| Compound | Case | Method | Remark | Result |
|---|---|---|---|---|
| clean rutile SnO2(110) slab | ordered monolayer of the carboxylic acid C13H23F3O2 (R-COOH → RCOO* + H*, R = 12,12,12-trifluorododecyl, H* on a surface anion), 4.66 molecules per nm², 2 per cell | r2SCAN+rVV10 on rev-vdW-DF2 geometries | not checked against measurements; sensitive to the slab's thickness; not every molecule is bonded to the surface; protons moved, so the layer isn't quite the equation's product | reaction energy per molecule relative to the uncoated surface and gas-phase molecules (negative = favorable) -3.05 eV |
| adsorbate-free hexagonal-phase La2O3(0001) | ordered monolayer of the amine C4H11N (R-NH2 → RNH2*, R = butyl), 3.74 molecules per nm², 2 per cell | BEEF-vdW on rev-vdW-DF2 geometries | not checked against measurements | reaction energy per molecule relative to the uncoated surface and gas-phase molecules (negative = favorable) -0.70 eV |
| (-111) face of bare monoclinic ZrO2 | ordered monolayer of the sulfonic acid C4H10O3S (R-SO3H → RSO3* + H*, R = butyl, H* on a surface anion), 4.51 molecules per nm², 2 per cell | rev-vdW-DF2 | not checked against measurements | reaction energy per molecule relative to the uncoated surface and gas-phase molecules (negative = favorable) -2.48 eV; SAM formation energy per area vs the unfunctionalized surface and gas-phase precursor (favorable when negative) -11.2 eV/nm² |
| bare CoSi2(111), ending in a Si-Co-Si trilayer | ordered monolayer of the carboxylic acid C5H10O2 (R-COOH → RCOO* + ½ H2, R = butyl), 3.28 molecules per nm², 2 per cell | BEEF-vdW on rev-vdW-DF2 geometries | not checked against measurements | reaction energy per molecule relative to the uncoated surface and gas-phase molecules (negative = favorable) -1.06 eV; work function of the bare surface 5.37 eV |
| bare ZrN(100) surface | ordered monolayer of the carboxylic acid C5H10O2 (R-COOH → RCOO* + ½ H2, R = butyl), 3.82 molecules per nm², 2 per cell | optB88-vdW on rev-vdW-DF2 geometries | not checked against measurements | reaction energy per molecule relative to the uncoated surface and gas-phase molecules (negative = favorable) -3.52 eV |
| clean Pt(111) | ordered monolayer of the phosphonic acid C6H7O3P (R-PO(OH)2 → RPO3* + H2, R = phenyl), 4.28 molecules per nm², 2 per cell | optB88-vdW on rev-vdW-DF2 geometries | not checked against measurements | reaction energy per molecule relative to the uncoated surface and gas-phase molecules (negative = favorable) -0.39 eV |
| bare TiC(100) surface | ordered monolayer of the carboxylic acid C7H6O2 (R-COOH → RCOO* + ½ H2, R = phenyl), 4.29 molecules per nm², 2 per cell | r2SCAN+rVV10 on rev-vdW-DF2 geometries | not checked against measurements | reaction energy per molecule relative to the uncoated surface and gas-phase molecules (negative = favorable) -1.44 eV; work function of the bare surface 4.55 eV |
| clean Ir(111) | ordered monolayer of the alcohol C10H5F17O (R-OH → RO* + ½ H2, R = 1H,1H,2H,2H-perfluorodecyl), 2.24 molecules per nm², 1 per cell | optB88-vdW on rev-vdW-DF2 geometries | not checked against measurements; a thicker slab probably binds a little more strongly | reaction energy per molecule relative to the uncoated surface and gas-phase molecules (negative = favorable) -1.04 eV |
| clean rutile TiO2(110) slab | ordered monolayer of the amine C6H7N (R-NH2 → RNH2*, R = phenyl), 3.49 molecules per nm², 2 per cell | optB88-vdW on rev-vdW-DF2 geometries | not checked against measurements; sensitive to the slab's thickness | reaction energy per molecule relative to the uncoated surface and gas-phase molecules (negative = favorable) -1.63 eV |
| Si(111), with one OH on each top Si atom | ordered monolayer of the silanetriol C4H12O3Si (O-H* + R-Si(OH)3 → O-Si(OH)2R* + H2O, R = butyl), 3.13 molecules per nm², 2 per cell | BEEF-vdW on rev-vdW-DF2 geometries | not checked against measurements; the silanes aren't cross-linked | reaction energy per molecule relative to the uncoated surface and gas-phase molecules (negative = favorable) -0.87 eV |
| diamond(111), with one H on each top C atom | ordered monolayer of the alkene C10H20 (C-H* + R-CH=CH2 → C-CH2CH2R*, R = octyl), 3.65 molecules per nm², 1 per cell | rev-vdW-DF2 | not checked against measurements | reaction energy per molecule relative to the uncoated surface and gas-phase molecules (negative = favorable) -0.87 eV; SAM formation energy per area vs the unfunctionalized surface and gas-phase precursor (favorable when negative) -3.2 eV/nm² |
| uncoated beta-Ga2O3(010) | ordered monolayer of the sulfonic acid C18H38O3S (R-SO3H → RSO3* + H*, R = octadecyl, H* on a surface anion), 2.91 molecules per nm², 2 per cell | optB88-vdW on rev-vdW-DF2 geometries | not checked against measurements; the uncoated surface has a lower, rebuilt form | reaction energy per molecule relative to the uncoated surface and gas-phase molecules (negative = favorable) -5.02 eV |